r2SCAN predicts that a free-standing 1.1 nm thick (100) film of Mo in Im-3m (7 atomic layers, with 10.1 Cl atoms/nm² adsorbed in an ordered layer on the top face, 300 K, current along [011]) (remark: not checked against measurements; its moments are unsure; the adsorbed atoms are so close that they probably repel and overlap; a lower magnetic state may have been missed; for the clean film: magnetic here, unlike the bulk, perhaps spuriously; for the clean film: functionals differ widely on its moments) has a ratio to the clean film's ballistic conductance (along the same crystal direction) of 0.904.
PBEsol on rescaled r²SCAN geometries gives a free-standing 1.76 nm thick (111) film of Rh in Fm-3m (8 atomic layers, with 8 F atoms/nm² adsorbed in an ordered layer on the top face, 300 K, current along [1-21]) (remark: not checked against measurements; for the clean film: the relaxation wasn't fully converged; for the clean film: functionals differ widely on its moments) a ratio to the clean film's ballistic conductance (along the same crystal direction) of 0.935.
r2SCAN gives a free-standing 1.09 nm thick (110) film of Ir in No. 225 (8-atomic-layer slab, ordered O adsorption on the top side at a coverage of 9.5 × 10¹⁴ atoms/cm², conduction along [1-10] at 300 K) (remark: not checked against measurements; for the clean film: a lower magnetic state may have been missed; for the clean film: magnetic here, unlike the bulk, perhaps spuriously; for the clean film: functionals differ widely on its moments) a ratio to the clean film's ballistic conductance (along the same crystal direction) of 0.909.
r2SCAN predicts that a free-standing 0.62 nm thick (111) film of nickel silicide NiSi2 in No. 225 (6 atomic layers thick, terminated on each side by Si 0.78 Å above the next Ni plane before relaxation, ordered top-side Cl adsorption at 8×10¹⁴ atoms/cm², [10-1] transport at 300 K) (remark: not checked against measurements; for the clean film: a slightly lower magnetic state may exist) has a ratio to the clean film's ballistic conductance (along the same crystal direction) of 1.10.
r2SCAN gives a free-standing 0.71 nm thick (111) film of Al3Sc intermetallic in No. 221 (3-atomic-layer slab, ordered H adsorption on the top side at a coverage of 3.5 × 10¹⁴ atoms/cm², conduction along [1-21] at 300 K) (remark: not checked against measurements; for the clean film: very sensitive to the Fermi level) a ratio to the clean film's ballistic conductance (along the same crystal direction) of 1.09.
RPBE on rescaled r²SCAN geometries gives a free-standing 0.72 nm thick (100) film of NiAl intermetallic in No. 221 (5 atomic layers, Al-terminated on both sides, ordered N adlayer of 6.1 atoms/nm² on the top surface, T = 300 K, transport along [010]) (remark: not checked against measurements; for the clean film: a slightly lower magnetic state may exist) a ratio to the clean film's ballistic conductance (along the same crystal direction) of 0.677.
r2SCAN gives a free-standing 0.8 nm thick (0001) film of molybdenum phosphide MoP in No. 187 (5 atomic layers, Mo-terminated on both sides, ordered F adlayer of 5.5 atoms/nm² on the top surface, T = 300 K, transport along [1-100]) (remark: not checked against measurements; for the clean film: magnetic here, unlike the bulk, perhaps spuriously; for the clean film: functionals differ widely on its moments) a ratio to the clean film's ballistic conductance (along the same crystal direction) of 0.916.